When the (001) surface of AgZn2AlTe4 in I-42m (ending in half a plane of Zn over 2 Te) is calculated with r2SCAN+rVV10, the scalar surface stress ½ Tr f (positive if tensile) is 0.1 N/m.
We ran hybrid DFT (HSE06) on the O_N-Al_Si complex in beta-Si3N4 (remark: the host may rearrange around Al_Si–O_N(-2)) and found that its (2-/0) CTL above the VBM is 4.74 eV and its (2-/0) CTL below the CBM is 1.04 eV.